Computed values

Compound & System & Method & Remark & Result \\
\hline
O vacancy with added H and OH near the interface of SiO2 on the polar faces of 4H-SiC & 0.9 Å into a-SiO2 from interface 1 (a-SiO2 on Si-face (0001) 4H-SiC) & r2SCAN & one site in one model; this method missed its lab check & Si-H bond length (charge state +1) 1.478 Å; harmonic Si-H stretch wavenumber (charge state +1) 2257 cm-1; anharmonic Si-H stretch wavenumber (charge state +1) 2196 cm-1; harmonic Si-D stretch wavenumber (charge state +1) 1624 cm-1; anharmonic Si-D stretch wavenumber (charge state +1) 1592 cm-1 \\
Ge vacancy with added 4 H near the interface of pseudomorphic Si0.5Ge0.5 on Si(001) & 3.5 angstroms inside the Si0.5Ge0.5 from interface 1 & r2SCAN & one site in one model; this method missed its lab check & Si-H bond length (charge state 0) 1.468 Å; harmonic Si-H stretch wavenumber (charge state 0) 2302 cm-1; anharmonic Si-H stretch wavenumber (charge state 0) 2227 cm-1; harmonic Si-D stretch wavenumber (charge state 0) 1657 cm-1; anharmonic Si-D stretch wavenumber (charge state 0) 1618 cm-1 \\